Compound & Space group & Method & Result \\
\hline
NbNiSi & Pnma & r2SCAN & minimum Ni–Si interatomic distance 2.28 Å; minimum Nb–Si interatomic distance 2.63 Å \\
tetragonal InZr$_{3}$ & I4/mmm, tetragonal & r2SCAN & minimum Zr–In interatomic distance 3.09 Å; shortest Zr–Zr bond length 3.09 Å \\
tetragonal AsCoNi & P4/nmm, tetragonal & r2SCAN & minimum Co–As interatomic distance 2.26 Å; minimum Ni–As interatomic distance 2.36 Å \\
tetragonal ordered ScCd$_{0.2}$Zn$_{0.8}$ & P4/mmm, tetragonal & r2SCAN & minimum Sc–Zn interatomic distance 2.88 Å; minimum Sc–Cd interatomic distance 3.05 Å \\
Ce4GaSbS9 & Aea2 & r2SCAN & minimum Ga–S interatomic distance 2.28 Å; minimum Sb–S interatomic distance 2.46 Å; minimum Ce–S interatomic distance 2.79 Å \\
rhombohedral Mg$_{2}$O$_{6}$ScU & R3, rhombohedral & r²SCAN+U & minimum Mg–O interatomic distance 2.03 Å; minimum Sc–O interatomic distance 2.10 Å; minimum U–O interatomic distance 2.14 Å \\
monoclinic CuInSe$_{3}$Sr & P2$_{1}$/m, monoclinic & r²SCAN+rVV10 & minimum Cu–Se interatomic distance 2.44 Å; minimum In–Se interatomic distance 2.69 Å; minimum Sr–Se interatomic distance 3.15 Å \\
tetragonal CoRh$_{3}$Sc$_{4}$ & P4/mmm, tetragonal & r2SCAN & minimum Sc–Co interatomic distance 2.73 Å; minimum Sc–Rh interatomic distance 2.77 Å \\
tetragonal ordered Sr$_{1.5}$Ca$_{0.5}$Zn & P4/mmm, tetragonal & r2SCAN & minimum Sr–Zn interatomic distance 3.33 Å; shortest Ca–Ca bond length 3.94 Å \\
trigonal Mo$_{4}$Ta$_{3}$Ti$_{2}$ & P$\bar{3}$m1, trigonal & r2SCAN & minimum Ta–Mo interatomic distance 2.63 Å; shortest Mo–Mo bond length 2.64 Å; minimum Ti–Mo interatomic distance 2.67 Å \\
monoclinic GeRh$_{3}$Zr$_{4}$ & Pm, monoclinic & r2SCAN & minimum Zr–Rh interatomic distance 2.66 Å; minimum Rh–Ge interatomic distance 2.70 Å \\
Rh5Ir7 & C2/m & r2SCAN & minimum Rh–Ir interatomic distance 2.68 Å; shortest Ir–Ir bond length 2.69 Å \\
triclinic AuBi$_{2}$O$_{8}$Pu & P$\bar{1}$, triclinic & r2SCAN & minimum Pu–O interatomic distance 1.85 Å; minimum Au–O interatomic distance 2.00 Å; minimum Bi–O interatomic distance 2.17 Å \\
orthorhombic AsTaZr & Pnma, orthorhombic & r2SCAN & minimum Ta–As interatomic distance 2.62 Å; minimum Zr–As interatomic distance 2.77 Å \\
triclinic C$_{5}$H$_{4}$BaN$_{2}$O$_{5}$ & P$\bar{1}$, triclinic & r²SCAN+rVV10 & minimum O–H interatomic distance 0.97 Å; minimum N–H interatomic distance 1.03 Å; minimum C–H interatomic distance 1.08 Å; minimum C–O interatomic distance 1.25 Å; shortest N–N bond length 1.33 Å; minimum C–N interatomic distance 1.35 Å \\
orthorhombic BaIn$_{2}$La$_{2}$S$_{7}$ & Pbam, orthorhombic & r2SCAN & minimum In–S interatomic distance 2.47 Å; minimum La–S interatomic distance 2.89 Å; minimum Ba–S interatomic distance 3.32 Å \\
SrCaBi3 & Pnna & r²SCAN+rVV10 & shortest Bi–Bi bond length 3.16 Å; minimum Ca–Bi interatomic distance 3.28 Å; minimum Sr–Bi interatomic distance 3.44 Å \\
tetragonal FeLaSc$_{2}$ & P4/mmm, tetragonal & r2SCAN & minimum Sc–Fe interatomic distance 2.77 Å; shortest La–La bond length 3.28 Å \\
Cs2NaPuCl6 & #87 & r²SCAN+rVV10 & minimum Pu–Cl interatomic distance 2.69 Å; minimum Na–Cl interatomic distance 2.70 Å; minimum Cs–Cl interatomic distance 3.63 Å \\
NaPb2MnF11 & C2/m & r²SCAN+U & minimum Pb–F interatomic distance 2.02 Å; minimum Mn–F interatomic distance 2.07 Å; minimum Na–F interatomic distance 2.20 Å \\
orthorhombic AuKPaTe$_{3}$ & Cmcm, orthorhombic & r²SCAN+rVV10 & minimum Au–Te interatomic distance 2.75 Å; minimum Pa–Te interatomic distance 3.10 Å; minimum K–Te interatomic distance 3.54 Å \\
cubic GeInPd & F$\bar{4}$3m, cubic & r2SCAN & minimum Pd–Ge interatomic distance 2.69 Å; minimum Pd–In interatomic distance 2.69 Å \\
Hg3GeS2F6 & P-3m1 & r²SCAN+rVV10 & minimum Ge–F interatomic distance 1.80 Å; minimum Hg–S interatomic distance 2.36 Å \\
ScNi5Al7 & Imm2 & r2SCAN & minimum Ni–Al interatomic distance 2.39 Å; minimum Sc–Al interatomic distance 2.78 Å \\